First-principles data

Mg-Au-Zn compound Mg4Au2Zn in No. 166, neutral gold vacancy, 28-atom supercell, elemental reference states; N12; ΔE_f 1.49 eV
ordered Zr0.75Ti0.25O2 in No. 121, neutral zirconium vacancy (8-fold site), 24-atom supercell, elemental reference states; r2SCAN meta-GGA; ΔE_f 17.51 eV
Ba-Sc-Bi compound Ba3Sc2Bi4 in No. 12, neutral bismuth vacancy (6-fold site), 27-atom supercell, elemental reference states; HSE06 hybrid DFT (remark: doubtful: it includes the strain energy of another functional's geometry); ΔE_f 2.17 eV
ordered Ga0.2Al0.8N in No. 8, neutral aluminum vacancy (site 3 of 4), 50-atom supercell, elemental reference states; HSE06 hybrid DFT (remark: doubtful: it includes the strain energy of another functional's geometry); ΔE_f 9.70 eV
Sc-Cu-In compound ScCu9In2 in No. 12, neutral indium vacancy, 36-atom supercell, elemental reference states; HSE06 hybrid DFT (remark: doubtful: it includes the strain energy of another functional's geometry); ΔE_f 1.25 eV
Ge1 Si2 in No. 38, neutral silicon vacancy (site 4 of 4), Ge-rich case, periodic cell with 36 atoms; LAK (remark: doubtful: it includes the strain energy of another functional's geometry); ΔE_f 3.41 eV
NbV4In in F-43m, neutral In vacancy, 24-atom cell, from the pure elements; rVV10 (remark: doubtful: it includes the strain energy of another functional's geometry); ΔE_f 3.91 eV
Hf3Ta2NbC6 in P-3m1, neutral Ta-on-Hf antisite (site 2 of 2), 36-atom cell, from the pure elements; OFR2 (remark: doubtful: it includes the strain energy of another functional's geometry); ΔE_f 0.99 eV